First-principles data

Hf2ZrCr2Si3 (Cmcm) by GGA-PBE => a-axis lattice constant 3.555 Å, b lattice parameter 10.90 Å, c-axis lattice parameter 13.23 Å
Hf1 Na2 O4 Zn1 (C2/m) by GGA-PBEsol => a-axis lattice constant 10.91 Å, b lattice parameter 3.138 Å, c-axis lattice parameter 5.444 Å, mass density 6.376 g cm⁻³, mean NN distance 2.171 Å, lattice parameter β (conventional cell) 98.75 °
Mo1 S2 Se1 Te1 W1, sheet, uniaxially strained by +1.6% along a shortest lattice vector by GGA-PBEsol => a-axis lattice constant 3.316 Å, b lattice parameter 5.614 Å, mean NN distance 2.467 Å, distance between the outermost atomic planes 3.422 Å, minimum first-shell distance around S 2.390 Å, longest center-to-vertex distance in the S coordination polyhedron 2.423 Å
TlFeHfF7 (Cmcm) by PBE+U => a-axis lattice constant 6.632 Å, b lattice parameter 11.16 Å, c-axis lattice parameter 8.297 Å
Pt1 S4 Se2 Sn2 (P3m1) by PBE+D3(BJ) => a-axis lattice constant 3.696 Å, c-axis lattice parameter 16.49 Å, mass density 6.119 g cm⁻³, mean NN distance 2.556 Å, minimum first-shell distance around Sn 2.584 Å, longest center-to-vertex distance in the Sn coordination polyhedron 2.682 Å
Ge1 Ni1 Pt3 Si3 (Pm) by GGA-PBE => a-axis lattice constant 5.544 Å, b lattice parameter 3.592 Å, c-axis lattice parameter 6.036 Å, mass density 11.06 g cm⁻³, mean NN distance 2.397 Å, lattice parameter β (conventional cell) 90.14 °
In1 Mn6 Sb1 (P$\bar{6}$m2), ferromagnetic order by GGA-PBE => a-axis lattice constant 5.447 Å, c-axis lattice parameter 4.309 Å, mass density 8.491 g cm⁻³, mean NN distance 2.533 Å
Mo1 O6 W1, sheet by GGA-PBE => a-axis lattice constant 3.709 Å, b lattice parameter 3.862 Å, mean NN distance 1.774 Å, distance between the outermost atomic planes 6.405 Å, minimum first-shell distance around O 1.671 Å